Simulation summary

Formula & Space group & Theory & Remark & B/G ratio & Longitudinal sound velocity [km/s] & Shear wave velocity [km/s] & Mean sound speed [km/s] & Debye temperature (Θ$_D$) [K] & Minimum lattice contribution to the thermal conductivity [W/m·K] \\
\hline
Mg2Co5B4 & Fmmm & r2SCAN meta-GGA & metallic, and in good metals electrons carry most of the heat & 1.78 & 7.45 & 4.22 & 4.69 & 645 & 1.9 \\
tetragonal Hg$_2$P$_4$SiSn & I$\bar{4}$ & r2SCAN meta-GGA & - & 1.98 & 4.54 & 2.49 & 2.78 & 290 & 0.65 \\
BaCuCrTe3 & P21/m & r2SCAN+rVV10 & - & 1.84 & 3.40 & 1.91 & 2.12 & 208 & 0.43 \\
BaPdCuSb2 & P4/nmm & r2SCAN meta-GGA & metallic, and in good metals electrons carry most of the heat & 2.42 & 3.78 & 1.95 & 2.19 & 225 & 0.51 \\
monoclinic intermetallic Y$_2$Ni$_2$Al$_3$ & C2/m & r2SCAN meta-GGA & metallic, and in good metals electrons carry most of the heat & 1.82 & 5.84 & 3.29 & 3.66 & 416 & 1.0 \\
Ta7Mo & Cmmm & r2SCAN meta-GGA & metallic, and in good metals electrons carry most of the heat & 3.29 & 4.30 & 2.00 & 2.25 & 257 & 0.68 \\
1:2 ordered perovskite barium calcium niobate & - & r2SCAN meta-GGA & - & 1.66 & 6.32 & 3.65 & 4.05 & 492 & 1.3 \\
cubic CaCr$_2$Cu$_3$O$_{12}$Sb$_2$ & Pn$\bar{3}$ & r2SCAN+U & - & 1.88 & 7.64 & 4.26 & 4.75 & 648 & 1.9 \\
tetragonal vanadium phosphide (V$_3$P) & P4$_2$/n & r2SCAN meta-GGA & metallic, and in good metals electrons carry most of the heat & 2.17 & 7.60 & 4.06 & 4.54 & 578 & 1.6 \\
triclinic C$_{17}$H$_{12}$Cl$_2$N$_2$O$_2$Pb & P$\bar{1}$ & r2SCAN+rVV10 & - & 3.27 & 2.92 & 1.36 & 1.53 & 203 & 0.62 \\
tetragonal yttrium platinum gallium germanide (Y$_2$Pt$_4$GaGe$_3$) & P$\bar{4}$m2 & r2SCAN meta-GGA & metallic, and in good metals electrons carry most of the heat & 7.32 & 3.92 & 1.33 & 1.51 & 171 & 0.53 \\
rhombohedral gadolinium bismuth oxide (GdBiO$_3$) & R$\bar{3}$ & r2SCAN meta-GGA & - & 2.06 & 3.77 & 2.05 & 2.29 & 271 & 0.69 \\
LiUO2(PO4)·4H2O & P4/n & r2SCAN+rVV10 & - & 2.15 & 4.06 & 2.18 & 2.43 & 335 & 1.0 \\
hexagonal yttrium platinum antimonide (Y$_6$PtSb$_2$) & P$\bar{6}$2m & r2SCAN+rVV10 & metallic, and in good metals electrons carry most of the heat & 1.83 & 4.30 & 2.42 & 2.69 & 267 & 0.56 \\
orthorhombic tantalum sulfide (Ta$_3$S$_2$) & Aem2 & r2SCAN meta-GGA & metallic, and in good metals electrons carry most of the heat & 1.69 & 4.57 & 2.63 & 2.92 & 330 & 0.79 \\
tetragonal intermetallic YPdGa$_6$ & P4/mmm & r2SCAN meta-GGA & metallic, and in good metals electrons carry most of the heat & 4.69 & 4.05 & 1.65 & 1.87 & 211 & 0.59 \\